With r²SCAN + SOC, we obtain for Ca3TeS2 [P-3m1] an undoped Seebeck coefficient at 600 K in the density-of-states scattering model of -2 μV/K.
With r²SCAN+U, we obtain for MnMgP2O7 [C2] (at 300 K) an upper cut-off frequency enclosing 50% of the integrated spectral thermal conductivity κ(ω) of 169 cm⁻¹ and an upper cut-off frequency enclosing 90% of the integrated spectral thermal conductivity κ(ω) of 467 cm⁻¹.
Calculations on free carriers (electrons) in Bi4GeTe6S [P-3m1] with HSE06 + SOC yield a thermoelectric power (TEP) at 900 K with doping of 1e+18 per cubic centimetre of -43 μV/K.
With DFT-r2SCAN, we obtain for BaMn2O4 [P21/m] a Néel temperature of 141 K, a magnetic ordering temperature in the mean-field approximation of 341 K, a Curie–Weiss temperature of -384 K, a magnon bandwidth W of 48 meV and a spin-wave velocity along the fastest direction of 20 km/s.
Calculations on Mg on Cu's site in CuBS2 [I-42d] with r²SCAN with HSE06 band edges yield a (+/−) thermodynamic transition level above the valence band edge of 2.55 eV and a (+/−) thermodynamic transition level below the conduction band edge of 0.22 eV.
With DFT-r2SCAN, we obtain for FeTaSi [Pnma] a minimum spin-wave velocity of 26 km/s.
With DFT-r2SCAN, we obtain for Cu4PtMn [C2/m] a principal component of the electric field gradient at the platinum site of -4.65 ×10²¹ V/m² and an asymmetry parameter η of the Pt EFG tensor of 0.31.
Calculations on AlRh5Mg2B2 [P4/mbm] with r²SCAN + SOC (remark: The undoped crystal's own electrons and holes change the coefficient by 10 μV/K or more up to 10²¹ per cm³ at 300 K, up to 10²¹ at 600 K and up to 10²¹ at 900 K, and the second set's often at heavier doping and lower temperature too. Those values hang on the overlap, and on giving electrons and holes the same relaxation time. r2SCAN can close a real gap) yield a thermopower S (undoped, a direction, 300 K) of 5 μV/K and a thermopower S (undoped, a direction, 600 K) of 9 μV/K.